compound, space group, system, functional, remark, result
Si₀.₅Ge₀.₅(100)-(2×1):Cl with one Cl per dimer atom, -, "C atom (in C2H6, which has no bond to the surface; bonded to 3 H and C; one of 2 alike) of reacted InMe3 (split into CH3ClIn (with Cl from the slab, on Si) and C2H6 (with no bond to the surface)), coverage 0.82 × 10¹⁴ cm⁻²", r2SCAN ΔSCF on r2SCAN+rVV10 geometries, "its lab check passed, but had no case like this; one random arrangement of the alloy; other products may be lower", "core-level C 1s binding energy (from the vacuum level of the adsorbate-free surface, calibrated to one measured line) 289.70 eV"
CH₃NC(CH₃)O* + O* → CH₃C(O)NCH₂* + OH* on Co(0001), -, -, rev-vdW-DF2, -, C-H distance in the transition state (breaking bond) 1.45 Å; H-O distance in the transition state (forming bond) 1.20 Å; magnitude of the transition state's imaginary frequency (rigid slab) 1264 cm-1; net Bader charge on the adsorbate in the transition state -1.42 e; zero-point correction to the forward barrier -0.15 eV
"AlN(0001), with three F for every four top Al atoms", -, "In atom (in C2H6In; bonded to 2 C, and to 2 F of the surface) of reacted InMe3 (split into C2H6In (on Al and F) and CH3 (on Al)), coverage 1.00 per nm²", r2SCAN+rVV10, the slab has an unscreened polarization field; other products may be lower, shortest bond length In-C 2.10 Å; longest bond length In-C 2.15 Å; bond length In-F (to the surface) 2.22 Å; height above the adsorbate-free surface's top heavy atom 1.5 Å
the reactant complex of the gas-phase ligand exchange NbHCl4 + BH3 → NbH2Cl3 + BH2Cl, -, singlet, ωB97X-D3(BJ), -, Nb-Cl distance (bond that the reaction breaks) 2.29 Å; Nb-Cl Mayer bond order (bond that the reaction breaks) 1.15; B-H distance (bond that the reaction breaks) 1.26 Å; B-H Mayer bond order (bond that the reaction breaks) 0.64; Nb-H distance (bond that the reaction forms) 2.01 Å; Nb-H Mayer bond order (bond that the reaction forms) 0.29
monoclinic HfO₂, "P2₁/c, #14", "defect pair of a substitutional Mg impurity at the Hf site and a substitutional Nb impurity at the Hf site (Mg(Hf)–Nb(Hf)), charge -2, spin 1/2, about C1 symmetry, nucleus: O with 1 Nb at 1.92 Å, 1 Mg at 2.05 Å and 1 Hf at 2.08 Å, 1.92 Å from the atom with the most spin", PBEsol on HSE06 geometries, -, isotropic ¹⁷O hyperfine coupling a 3.74 MHz; axial ¹⁷O hyperfine coupling b (A∥ = a + 2b) -5.58 MHz; quadrupole coupling eQVzz/h of ¹⁷O 1.92 MHz; net spin on the atom (in its Voronoi cell) 0.034 electrons
β-Si3N4(0001) with 6.0 NH2 and 6.0 NH per nm², -, "band of the Si-N stretch of NH bonded to Hf and Si (mixed with the twist of NH2 bonded to Hf and Si; one mode per cell) at the reacting site after the step N-H* + N-Hf(NH2)3* → (N)2Hf(NH2)2* + NH3 (earlier: HfCl4 binds at N-H and loses Cl as HCl, then NH3 replaces the grafted group's Cl with NH2, releasing HCl (three times)), 1.5 nm² cell", r2SCAN+rVV10, the product may have lower forms, mean length of the stretching bonds 1.727 Å; Cartesian force constant between the bond's two atoms (along the bond) 17.5 eV/Å²; share of the named motion in the band 22 %
InP, "F-43m, #216", "perfect dislocation of pure screw character, Burgers vector 1/2⟨110⟩, line along ⟨110⟩, core structure: glide set, reconstructed with a double period, dipole array with cores 20 Å apart", HSE06 on r2SCAN geometries, "the same calculation in r2SCAN missed its lab check; the lowest core is split in two, so its energy depends on the cell", core energy above that of the lowest structure in r2SCAN 0.021 eV/Å
gas-phase reaction Co(acac)2 + SiH₂Cl₂ → Co(SiHCl₂)(acac) + Hacac, -, "Hacac: acetylacetone (enol), acac: acetylacetonate", transition-state theory with Eckart tunneling on PBE0-D3(BJ)//ωB97X-D3(BJ), not checked against measurements, "log10 of the rate constant in cm³ molecule⁻¹ s⁻¹ (100 °C, high-pressure limit) -32.4; log10 of the rate constant in cm³ molecule⁻¹ s⁻¹ (200 °C, high-pressure limit) -28.7; log10 of the rate constant in cm³ molecule⁻¹ s⁻¹ (300 °C, high-pressure limit) -26.2; log10 of the rate constant in cm³ molecule⁻¹ s⁻¹ (400 °C, high-pressure limit) -24.5"